DFT results

[r2SCAN ΔSCF on r2SCAN+rVV10 geometries] clean Mo(110) surface, surface Mo atom (bonded to 10 Mo, and to Al of the adsorbate; level with the adsorbate-free surface's top heavy atom; one of 2 alike) beside reacted AlMeCl2 (split into CH3Al (on Mo) and 2 × Cl (on Mo)), coverage 0.89 per nm² (remark: its lab check passed, but had no case like this; other products may be lower): Mo 3d5/2 core-level binding energy (CLBE, Fermi-level reference, aligned to one measured peak) = 227.55 eV, XPS chemical shift of Mo 3d5/2 from the substrate component = -0.34 eV, Mo 3d5/2 XPS shift due to initial-state effects, measured from the substrate's own peak = -0.30 eV, ΔBE_final(Mo 3d5/2) vs. substrate peak = -0.04 eV